compound; space group; system; functional; remark; result
trigonal In2NbTi3N2; P3m1, trigonal; double counting: fixed, bands: r2scan, kelvin: 600; r2SCAN+DMFT at 600 K with a fixed double counting, paramagnetic; -; "paramagnet's gap by DMFT 0.0 eV; mass enhancement by DMFT 1.18"
Tm4Ni2C5; Pmm2; -; PBEsol+DMFT at 600 K with a fixed double counting, paramagnetic; "4f levels left out; 4f moments left out"; "paramagnet's gap by DMFT 0.0 eV; mass enhancement by DMFT 1.04; electronic heat capacity coefficient γ by DMFT, per formula unit 6.1 mJ/(mol K²); largest instantaneous local moment along one axis by DMFT 1.05 μB; paramagnet's largest lasting local moment along one axis by DMFT 0.01 μB"
orthorhombic Ti2BC; Cmcm, orthorhombic; -; r2SCAN+DMFT at 600 K with a fixed double counting, paramagnetic; -; "paramagnet's gap by DMFT 0.0 eV; mass enhancement by DMFT 1.11; electronic heat capacity coefficient γ by DMFT, per formula unit 3.5 mJ/(mol K²); largest instantaneous local moment along one axis by DMFT 1.54 μB; paramagnet's largest lasting local moment along one axis by DMFT 0.07 μB"
tetragonal TiTbSi; P4/nmm, tetragonal; double counting: fixed, bands: pbesol, kelvin: 600; PBEsol+DMFT at 600 K with a fixed double counting, paramagnetic; "4f levels left out; 4f moments left out"; "paramagnet's gap by DMFT 0.0 eV; mass enhancement by DMFT 1.22; electronic heat capacity coefficient γ by DMFT, per formula unit 11.6 mJ/(mol K²); paramagnet's largest lasting local moment along one axis by DMFT 0.35 μB; largest instantaneous local moment along one axis by DMFT 1.66 μB"
tetragonal Fe2SrSi2; I4/mmm, tetragonal; -; r2SCAN+DMFT at 600 K with a fixed double counting, paramagnetic; -; "paramagnet's gap by DMFT 0.0 eV; largest instantaneous local moment along one axis by DMFT 1.91 μB; paramagnet's largest lasting local moment along one axis by DMFT 0.86 μB"
Ruddlesden–Popper bilayer strontium ruthenate; I4/mmm, tetragonal; u: 4.2, double counting: following, bands: r2scan, kelvin: 600; r2SCAN+DMFT at 600 K with U = 4.2 eV, paramagnetic; -; "paramagnet's gap by DMFT 0.0 eV; paramagnet's largest lasting local moment along one axis by DMFT 1.11 μB; largest instantaneous local moment along one axis by DMFT 1.79 μB"
tetragonal FeRh2Ge; I4/mmm, tetragonal; -; PBEsol+DMFT at 600 K with a fixed double counting, paramagnetic; -; "paramagnet's gap by DMFT 0.0 eV; largest instantaneous local moment along one axis by DMFT 2.96 μB; paramagnet's largest lasting local moment along one axis by DMFT 2.80 μB"
YCoAl2; Cmcm; -; PBEsol+DMFT at 600 K with a fixed double counting, paramagnetic; -; "paramagnet's gap by DMFT 0.0 eV; mass enhancement by DMFT 1.14; electronic heat capacity coefficient γ by DMFT, per formula unit 9.1 mJ/(mol K²); largest instantaneous local moment along one axis by DMFT 1.37 μB; paramagnet's largest lasting local moment along one axis by DMFT 0.10 μB"
tetragonal AgCo2La2; P4/mbm, tetragonal; double counting: fixed, bands: r2scan, kelvin: 600; r2SCAN+DMFT at 600 K with a fixed double counting, paramagnetic; -; "paramagnet's gap by DMFT 0.0 eV; mass enhancement by DMFT 1.49; lasting local moment by DMFT 0.40 μB"
cubic GaVMn2; Fm-3m, cubic; double counting: fixed, bands: r2scan, kelvin: 600; r2SCAN+DMFT at 600 K with a fixed double counting, paramagnetic; -; "paramagnet's gap by DMFT 0.0 eV; largest instantaneous local moment along one axis by DMFT 2.39 μB"
cubic perovskite SrNbO3; Pm-3m; double counting: following, bands: pbesol, kelvin: 600; PBEsol+DMFT at 600 K, paramagnetic; -; "paramagnet's gap by DMFT 0.0 eV; mass enhancement by DMFT 1.23; electronic heat capacity coefficient γ by DMFT, per formula unit 4.2 mJ/(mol K²); paramagnet's largest lasting local moment along one axis by DMFT 0.16 μB; largest instantaneous local moment along one axis by DMFT 1.49 μB"
hexagonal Mn6Si2B; P-62m, hexagonal; -; PBEsol+DMFT at 600 K with a fixed double counting, paramagnetic; -; "paramagnet's gap by DMFT 0.0 eV; largest instantaneous local moment along one axis by DMFT 2.93 μB; paramagnet's largest lasting local moment along one axis by DMFT 2.50 μB"